formula, symmetry, case, method, remark, result
Si2N2O, Cmc21, "interstitial H, net spin 0 μB at charge +1 and 1 μB at charge 0", DD-r2SCAN, one charge is never the lowest (negative U), "generalized coordinate change ΔQ, charge states +1/0 2.05 amu^½ Å; largest atom displacement on changing charge state, +1/0 1.34 Å"
amorphous Al2O3 with 7.2 OH per nm², -, "C atom (bonded to 3 H and C) of intact adsorbed butanal, coverage 0.90 per nm²", PBEsol ΔSCF on r2SCAN+rVV10 geometries, "one small patch, and a learned potential made the glass; the surface is metastable, as it has a lower form", "C 1s binding energy (referenced to the vacuum level of the adsorbate-free surface, calibrated to one measured line) 290.60 eV"